First-principles data

Task: estimate the DFT-r2SCAN result for S2Se12Si7 [I-4].
Answer: energy of formation -0.53 eV/atom

Q: What does r2SCAN+rVV10 give for Ge4Te3Se [R-3m]?
A: The energy of formation is -0.10 eV/atom.

Task: estimate the DFT-r2SCAN result for SmAcBe2O5 [C2].
Answer: energy of formation -3.32 eV/atom

Q: What does DFT-r2SCAN give for CaLi2O2 [P-3m1]?
A: The energy of formation is -2.45 eV/atom.

Task: estimate the DFT-r2SCAN result for CrAl4 [Im-3m].
Answer: energy of formation 0.06 eV/atom
As measured, CrAl4 (ε) has a formation enthalpy of -85.9 kJ/mol.

Q: What does DFT-r2SCAN give for NaZnSb [Pnma]?
A: The energy of formation is -0.42 eV/atom.

Task: estimate the r2SCAN+rVV10 result for hafnium carbodiimide (Hf(CN2)2) [P21/c].
Answer: energy of formation -0.59 eV/atom

Task: estimate the r2SCAN+rVV10 result for BiO16Sb7Zn4 [P1].
Answer: energy of formation -1.46 eV/atom

Q: What does DFT-r2SCAN give for FO4Tm3 [C2/m]?
A: The energy of formation is -3.98 eV/atom.

Q: What does DFT-r2SCAN give for Bi2S4Sn [Pnma]?
A: The energy of formation is -0.41 eV/atom.

Task: estimate the HSEsol result for As2MgZn2 [P-3m1].
Answer: energy of formation -0.44 eV/atom

Task: estimate the DFT-r2SCAN result for B22P3Se4 [P-3m1].
Answer: energy of formation -0.25 eV/atom

Task: estimate the DFT-PBEsol result for C2CdGaHf4 [P-6m2].
Answer: energy of formation -0.70 eV/atom

Task: estimate the r2SCAN+rVV10 result for As6Ge6Mo3S14Se2Te6W8 [P3].
Answer: energy of formation -0.52 eV/atom

Q: What does r2SCAN+rVV10 give for HfSbTaW [Cmcm]?
A: The energy of formation is -0.25 eV/atom.

Q: What does DFT-HSE06 give for chalcopyrite copper indium telluride?
A: The energy of formation is -0.43 eV/atom.
When it is measured, the formation enthalpy is -107.1 kJ/mol.